PBEsol on HSE06 geometries run on diamond cubic Si (Fd3̄m, #227), tellurium substitutional neighboring oxygen in an interstitial position (Te_Si–Oᵢ), charge +1, spin 1/2, about Cs symmetry, nucleus: Si with 4 Si at 2.35 to 2.36 Å, 5.75 Å from the atom with the most spin, mean of 2 alike, the higher in isotropic coupling's size of 2 such (remark: probably depends on the cell's size; the isotropic part lacks core polarization) finished: Fermi-contact hyperfine coupling a for silicon-29 = -22.6 MHz, ²⁹Si anisotropic hyperfine parameter b (with A∥ = a + 2b) = -0.31 MHz
GGA-PBEsol run on superlattice of alternating (001) layers of perovskite SrTiO₃ and SrHfO₃, 3/1 superlattice, fully relaxed, space group Pc, pseudocubic axes with a ≤ b (remark: not checked against measurements; functionals disagree on how polar it is; the cell is polar, so this may be a frozen ferroelectric's response; its symmetry isn't settled; omits the quantum motion that keeps real SrTiO3 non-polar) finished: P_ion (formal charges) = 15.6 μC cm⁻²